Simulation summary

The (100) facet of Ge₃C [P4̄m2] (d_slab = 12.7 Å) was studied in PET-OMat-S (machine-learned potential), where its specific surface energy equals 0.65 J m-2. The (001) facet of bcc K (d_slab = 7.8 Å) was studied in r²SCAN (remark: doubtful: it includes the strain energy of another functional's geometry), where its specific surface energy equals 0.12 J m-2. Experimentally, K (bcc, Im-3m) has a mean surface energy of 0.149 J/m². Within r²SCAN, the (110) facet of chalcopyrite CdSiAs₂ (d_slab = 6.3 Å) (remark: doubtful: it includes the strain energy of another functional's geometry) is found to have a specific surface energy of 0.65 J m-2. The (010) facet of PdNiGeSi [Pmc2₁] (d_slab = 5.9 Å) was studied in GGA-PBEsol, where its specific surface energy equals 1.83 J m-2. Within GGA-PBEsol, the (112̄0) facet of Al₄P₃Sb [R3m] (d_slab = 6.0 Å) is found to have a specific surface energy of 0.84 J m-2. Within LDA, the (100) facet of Zr₃Ga₂ [P4/mbm] (d_slab = 7.3 Å) (remark: doubtful: it includes the strain energy of another functional's geometry) is found to have a specific surface energy of 2.32 J m-2. The (112̄0) facet of Ga₂NP [R3m] (d_slab = 7.0 Å) was studied in LDA (remark: doubtful: it includes the strain energy of another functional's geometry), where its specific surface energy equals 0.68 J m-2. Within GGA-PBE, the (100) facet of Sr₂HfSnO₆ [I4/m] (d_slab = 11.5 Å) is found to have a specific surface energy of 1.09 J m-2. Within r²SCAN, the (101) facet of TiSb₂ [I4/mcm] (d_slab = 8.7 Å) is found to have a specific surface energy of 0.93 J m-2. Within MACE-MPA-0 (machine-learned potential), the (110) facet of NbP [I4₁md] (d_slab = 5.9 Å) is found to have a specific surface energy of 1.88 J m-2. The (110) surface of NbPt2Al3 [Pmc21] (11.2 Å film) was studied in r²SCAN (remark: doubtful: it includes the strain energy of another functional's geometry), where its specific surface energy equals 1.91 J m-2. Within r²SCAN, the (11-20) surface of MgBe2As2 [P-3m1] (7.5 Å film) is found to have a specific surface energy of 0.76 J m-2. The (112̄0) facet of GaAlAsSb [R3m] (d_slab = 8.3 Å) was studied in r²SCAN (remark: doubtful: it includes the strain energy of another functional's geometry), where its specific surface energy equals 0.63 J m-2. The (100) facet of CeAuSb₂ [P4/nmm] (d_slab = 8.8 Å) was studied in GGA-PBEsol, where its specific surface energy equals 0.98 J m-2. Within r²SCAN, the (010) facet of FeB-type YNi (d_slab = 4.1 Å) (remark: doubtful: it includes the strain energy of another functional's geometry) is found to have a specific surface energy of 1.31 J m-2. The (001) facet of KMnS₂ [C2/c] (d_slab = 7.3 Å) was studied in GGA-PBE, where its specific surface energy equals 0.53 J m-2. Within EAM (force field), the (110) surface of Fe3Ni [Fm-3m] (6.0 Å film) is found to have a specific surface energy of 1.57 J m-2. The (100) surface of FeAs2 [Pnnm] (10.5 Å film) was studied in GGA-PBEsol, where its specific surface energy equals 2.38 J m-2. Within GGA-PBE, the (101̄0) facet of Re [P6₃/mmc] (d_slab = 9.6 Å) is found to have a specific surface energy of 2.89 J m-2. Within PET-OMat-S (machine-learned potential), the (010) facet of orthorhombic MgSiN₂ [Pna2₁] (d_slab = 6.5 Å) is found to have a specific surface energy of 1.93 J m-2. The (100) facet of AgAuSn [I4mm] (d_slab = 7.3 Å) was studied in revPBE (remark: doubtful: it includes the strain energy of another functional's geometry), where its specific surface energy equals 0.67 J m-2. The (112̄0) facet of In₄GaAs₂Sb₃ [R3m] (d_slab = 9.0 Å) was studied in LAK (remark: doubtful: it includes the strain energy of another functional's geometry), where its specific surface energy equals 0.38 J m-2. Within GGA-PBE, the (010) facet of GaAlAsP [Cm] (d_slab = 5.9 Å) (remark: doubtful: it includes the strain energy of another functional's geometry) is found to have a specific surface energy of 0.76 J m-2. The (11-20) surface of InGaN2 [P3m1] (8.4 Å film) was studied in PBE+D4 (remark: doubtful: it includes the strain energy of another functional's geometry), where its specific surface energy equals 1.61 J m-2. The (0001) facet of hcp Ag [P6₃/mmc] (d_slab = 21.1 Å) was studied in SCC-DFTB (tight binding), where its specific surface energy equals 1.06 J m-2. Measurements on Ag (Fm-3m) find a mean surface energy of 1.14 J/m² (crystal-vapor). Within rigid-ion Morse (force field), the (101̄0) facet of h-MgO (d_slab = 12.1 Å) is found to have a specific surface energy of 1.08 J m-2. In the lab, MgO (Fm-3m) shows a mean surface energy of 1 J/m² (298 K, in vacuum or inert gas). The (100) facet of marcasite RuP₂ (d_slab = 7.7 Å) was studied in PBE+D2 (remark: doubtful: it includes the strain energy of another functional's geometry), where its specific surface energy equals 2.88 J m-2. The (110) facet of L21 MnAu₂Al (d_slab = 4.5 Å) was studied in LDA (remark: doubtful: it includes the strain energy of another functional's geometry), where its specific surface energy equals 1.60 J m-2. Within LDA, the (001) surface of HfOS [P213] (11.3 Å film) (remark: doubtful: it includes the strain energy of another functional's geometry) is found to have a specific surface energy of 1.87 J m-2. The (010) facet of In₃PAs₂ [Imm2] (d_slab = 12.7 Å) was studied in WC (remark: doubtful: it includes the strain energy of another functional's geometry), where its specific surface energy equals 0.51 J m-2. Within GGA-PBE, the (112̄0) facet of MgScGaO₄ [R3m] (d_slab = 6.7 Å) is found to have a specific surface energy of 1.08 J m-2. Within r²SCAN, the (001) facet of rutile MoO₂ [P4₂/mnm] (d_slab = 6.7 Å) (remark: doubtful: it includes the strain energy of another functional's geometry) is found to have a specific surface energy of 1.59 J m-2.